r2SCAN meta-GGA gives the (110) surface of Ag₃Sc₂ (No. 139) (d_slab = 4.9 Å) a density of states within about 0.2 eV of the Fermi energy of 0.873 states/eV per atom.
HSEsol predicts that a sheet of PtSnNb2S8 (Pm) (1 layer) has a calculated energy gap of 0.00 eV.
vdW-DF-cx gives a neutral missing Pd atom in Ba₂O₆PdY (No. 225) (40 atoms per supercell) a density of states within about 0.4 eV of the Fermi energy of 0.965 states/eV per atom.
HSE06 hybrid DFT predicts that the (110) surface of Al₂CuRu (No. 225) (d_slab = 10.5 Å) (remark: doubtful: it includes the strain energy of another functional's geometry) has a specific surface energy of 1.52 J m-2.
HSE06 hybrid DFT gives a (100) thin film of Au₃Bi₂Sb (~14 Å slab cut parallel to {11-20} of the hexagonal parent structure, with As occupying the outermost Bi sites) a calculated energy gap of 0.00 eV.
DFT (PBEsol) gives CdKSnTe₄Tl (No. 23) a V/N of 31.9 Å³/atom.
vdW-DF-cx gives Hf3ZnO (Cmcm) a density of states within about 0.4 eV of the Fermi energy of 0.620 states/eV per atom.
DFT (PBEsol) predicts that the (010) surface of ordered In₀.₂₅Ga₀.₂₅Al₀.₅P₀.₅Sb₀.₅ (No. 8) (d_slab = 6.2 Å) has an ionisation energy of 5.03 eV.